Simulation summary

r2SCAN meta-GGA run on TiAl2/AlP(001) finished: interfacial energy γ = 0.97 J/m2